Simulation summary

formula  symmetry  system  method  remark  result
SrZrPI  No. 160  (112̄0)-oriented surface, 8.1 Å film  r2SCAN  -  ionization energy 2.27 eV
Y3N2  R-3m  neutral N interstitial, 35-atom cell  r2SCAN-L  -  density of states within about 0.4 eV of the Fermi energy 0.524 states/eV per atom
La₂YLuO₆  No. 14  neutral oxygen vacancy (V_O) (site 3 of 3), 40-atom cell, from the pure elements  PBEsol  -  formation enthalpy 6.59 eV
Zr2InN  P63/mmc  Se substituting for N, 1 in 8  r2SCAN  -  lattice constant a 3.350 Å; c-axis lattice parameter 14.93 Å; mean dopant-site bond length (CN = 6) 2.518 Å; volumetric strain based on volume per atom 3.770 %
Cr₅Ir  No. 123  -  PBEsol+SOC  -  density of states within about 0.2 eV of the Fermi energy 1.020 states/eV per atom; maximum local spin moment 0.344 μB; highest atom-resolved orbital moment m_L in absolute value 0.017 μB
TaNiSi  No. 189  (101̄0)-oriented surface, 10.6 Å film  PBEsol  -  WF 4.01 eV
Cd5S3Te2  Imm2  (100) surface, 8.6 Å film  LDA  -  theoretical E_g^dir 1.466 eV
Ni6CuIn5  P-6m2  Zn substituting for In (site 2 of 4), 1 in 15  r2SCAN+rVV10  -  density of states within about 0.4 eV of the Fermi energy 0.532 states/eV per atom
CaMgAuAl  No. 12  (001)-oriented surface, 7.6 Å film  TASK  -  WF 2.93 eV
L12 Ni₃Fe  No. 221  (311)-oriented surface, 6.3 Å film  HSE06  doubtful: the run may have ended in a false, metastable or unconverged electronic or spin state  density of states within about 0.2 eV of the Fermi energy 0.228 states/eV per atom; spin polarisation near the Fermi level -12.69 %; maximum local spin moment 3.487 μB
Ca₂LuSbO₆  No. 148  (112̄0)-oriented surface, 8.6 Å film  PBEsol+D3  -  ionization energy 5.59 eV
Ni₃Sn₂Sb  No. 63  (100)-oriented surface, 11.8 Å film  MACE-MPA-0 (machine-learned potential)  -  specific surface energy 1.12 J m-2